4H-silicon carbide (space group P6_3mc), Al incorporated on the Si sublattice (site 1 of 2), 1/16 substitution | DFT (r2SCAN) | substitution energy: 1.7 eV
chalcopyrite MgSnAs2 (space group I-42d) | DFT (PBEsol) | volume per atom: 28 A^3/atom
molysite (FeCl3) (space group R-3), sheet, 3 layers | DFT (LDA) (remark: not the ground state) | net spin moment: 1.2 μB/atom
(101)-oriented L10 MnGa surface (space group P4/mmm), 8.7 Å thick | PBE+rVV10L | net spin moment: 1.4 μB/atom